Rb₃Dy₂TmTe₆ (space group C2/m)
functional: r2SCAN+rVV10 shifted to the HSE06 gap
refractive index n for 589 nm light polarised normal to (001): 2.56
refractive index for 589 nm light polarised parallel to the b-axis: 2.82
RI at 589 nm (along a): 2.82

CsTl₂AcBr₆ (space group R3)
functional: r2SCAN+rVV10 shifted to the HSE06 gap
ordinary refractive index at 589 nm: 1.91
refractive index n in the crystallographic c direction at λ = 589 nm: 1.89

Y₃BSe₆ (space group Cmc2₁)
functional: r2SCAN+rVV10 shifted to the HSE06 gap
RI at 589 nm (along a): 2.90
refractive index for 589 nm light polarised parallel to the b-axis: 2.80
refractive index n in the crystallographic c direction at λ = 589 nm: 2.84

CaBi2HfO6 (space group R3)
functional: r2SCAN shifted to the HSE06 gap
ordinary refractive index at 589 nm: 2.31
refractive index n in the crystallographic c direction at λ = 589 nm: 2.26

MgHgSe₂ (space group Pmn2₁)
functional: r2SCAN+rVV10 shifted to the HSE06 gap
RI at 589 nm (along a): 2.88
refractive index for 589 nm light polarised parallel to the b-axis: 2.79
refractive index n in the crystallographic c direction at λ = 589 nm: 2.81

K₃Na(BO₃)₂ (space group P3̄m1)
functional: r2SCAN shifted to the HSE06 gap
ordinary refractive index at 589 nm: 4.04
refractive index n in the crystallographic c direction at λ = 589 nm: 1.54

RbMgMnBr₅ (space group C2/c)
functional: r2SCAN+U+rVV10 shifted to the HSE06 gap
RI at 589 nm (vibration direction 6° from a): 1.79
refractive index for 589 nm light polarised parallel to the b-axis: 1.80
refractive index at 589 nm nearly normal to the ab plane: 1.82

RbScTe₂ (space group P6₃/mmc)
functional: r2SCAN+rVV10 shifted to the HSE06 gap
ordinary refractive index at 589 nm: 3.30
refractive index n in the crystallographic c direction at λ = 589 nm: 2.74

FeIn₂TeSe₃ (space group P1)
functional: r2SCAN+rVV10 shifted to the HSE06 gap
index of refraction at 589 nm for light polarized 48° from the c-axis: 2.85
refractive index at 589 nm in a direction 13° from the b axis: 2.95
RI at 589 nm (vibration direction 13° from a): 3.02

Cu₂CdO₄ (space group I4₁/a)
functional: r2SCAN shifted to the HSE06 gap
ordinary refractive index at 589 nm: 3.15
refractive index n in the crystallographic c direction at λ = 589 nm: 4.06

Cs2MnP4O12 (space group P21/c)
functional: r2SCAN+U shifted to the HSE06 gap
refractive index at 589 nm nearly normal to the ab plane: 1.59
RI at 589 nm (vibration direction 8° from a): 1.60
refractive index for 589 nm light polarised parallel to the b-axis: 1.61

AgCd2InSe4 (space group I-42m)
functional: r2SCAN+rVV10 shifted to the HSE06 gap
ordinary refractive index at 589 nm: 2.79
refractive index n in the crystallographic c direction at λ = 589 nm: 2.72

Mg₃MoH₆ (space group R3̄)
functional: r2SCAN shifted to the HSE06 gap
ordinary refractive index at 589 nm: 3.12
refractive index n in the crystallographic c direction at λ = 589 nm: 4.59

GdTeI (space group Pmmn)
functional: r2SCAN+rVV10 shifted to the HSE06 gap
RI at 589 nm (along a): 2.80
refractive index for 589 nm light polarised parallel to the b-axis: 3.05
refractive index n in the crystallographic c direction at λ = 589 nm: 2.60

RhGeS (space group P21)
functional: r2SCAN shifted to the HSE06 gap
index of refraction at 589 nm for light polarized 23° from the c-axis: 4.36
refractive index for 589 nm light polarised parallel to the b-axis: 4.81
RI at 589 nm (vibration direction 47° from a): 5.00

C₁₁H₁₃NO₃ (space group P1̄)
functional: r2SCAN+rVV10 shifted to the HSE06 gap
refractive index at 589 nm in a direction 39° from the b axis: 1.51
RI at 589 nm (vibration direction 31° from a): 1.86
index of refraction at 589 nm for light polarized 45° from the c-axis: 1.96

YAl₃N₄ (space group Cm)
functional: r2SCAN shifted to the HSE06 gap
RI at 589 nm (vibration direction 18° from a): 2.20
refractive index for 589 nm light polarised parallel to the b-axis: 2.25
index of refraction at 589 nm for light polarized 46° from the c-axis: 2.28

In₅P₃S₃ (space group Pmm2)
functional: r2SCAN+rVV10 shifted to the HSE06 gap
RI at 589 nm (along a): 2.93
refractive index for 589 nm light polarised parallel to the b-axis: 2.99
refractive index n in the crystallographic c direction at λ = 589 nm: 2.98

SrCuF4 (space group I4/mcm)
functional: r2SCAN shifted to the HSE06 gap
ordinary refractive index at 589 nm: 1.47
refractive index n in the crystallographic c direction at λ = 589 nm: 1.49

AgMgRuF₆ (space group P3̄1c)
functional: r2SCAN shifted to the HSE06 gap
ordinary refractive index at 589 nm: 1.63
refractive index n in the crystallographic c direction at λ = 589 nm: 1.60

CsNa2Pb2Br7 (space group I4/mmm)
functional: r2SCAN shifted to the HSE06 gap + spin-orbit coupling
ordinary refractive index at 589 nm: 2.45
refractive index n in the crystallographic c direction at λ = 589 nm: 2.26

Ba₃Cr₂O₈ (space group C2)
functional: r2SCAN+U shifted to the HSE06 gap
RI at 589 nm (vibration direction 11° from a): 2.12
refractive index for 589 nm light polarised parallel to the b-axis: 2.19
index of refraction at 589 nm for light polarized 35° from the c-axis: 2.20

TiV₂MoO₆ (space group R3)
functional: r2SCAN+U shifted to the HSE06 gap
ordinary refractive index at 589 nm: 1.69
refractive index n in the crystallographic c direction at λ = 589 nm: 3.18

TmHIBr (space group R3m)
functional: r2SCAN+rVV10 shifted to the HSE06 gap
ordinary refractive index at 589 nm: 2.33
refractive index n in the crystallographic c direction at λ = 589 nm: 2.26

Ni₂W(CN)₈ (space group I4/mcm)
functional: r2SCAN shifted to the HSE06 gap
ordinary refractive index at 589 nm: 1.83
refractive index n in the crystallographic c direction at λ = 589 nm: 1.85

MgSO4 (space group Pmn21)
functional: r2SCAN shifted to the HSE06 gap
RI at 589 nm (along a): 1.61
refractive index for 589 nm light polarised parallel to the b-axis: 1.64
refractive index n in the crystallographic c direction at λ = 589 nm: 1.64
experimental value: MgSO4 (phase not stated): refractive index 1.56 (293 K); MgSO4 (rhombic): refractive index 1.56 (at 589 nm)

BaSi₄O₉ (space group P6̄c2)
functional: r2SCAN shifted to the HSE06 gap
ordinary refractive index at 589 nm: 1.65
refractive index n in the crystallographic c direction at λ = 589 nm: 1.64

In₂SnS₅ (space group P1)
functional: r2SCAN+rVV10 shifted to the HSE06 gap
refractive index at 589 nm in a direction 31° from the b axis: 2.34
index of refraction at 589 nm for light polarized 55° from the c-axis: 2.53
RI at 589 nm (vibration direction 24° from a): 2.61

Li₃Sc₂NpS₆ (space group C2/m)
functional: r2SCAN shifted to the HSE06 gap
refractive index at 589 nm nearly normal to the ab plane: 2.46
RI at 589 nm (vibration direction 15° from a): 3.12
refractive index at 589 nm in a direction 16° from the b axis: 3.04

La2CdCl8 (space group C2/m)
functional: r2SCAN+rVV10 shifted to the HSE06 gap
index of refraction at 589 nm for light polarized 33° from the c-axis: 1.84
RI at 589 nm (vibration direction 35° from a): 1.90
refractive index for 589 nm light polarised parallel to the b-axis: 1.94

formic acid (CH₂O₂) (space group Pna2₁)
functional: r2SCAN+rVV10 shifted to the HSE06 gap
RI at 589 nm (along a): 1.66
refractive index for 589 nm light polarised parallel to the b-axis: 1.44
refractive index n in the crystallographic c direction at λ = 589 nm: 1.51

Ce₂(SeO₃)₃ (space group Pnma)
functional: r2SCAN+U shifted to the HSE06 gap
RI at 589 nm (along a): 1.92
refractive index for 589 nm light polarised parallel to the b-axis: 1.85
refractive index n in the crystallographic c direction at λ = 589 nm: 1.88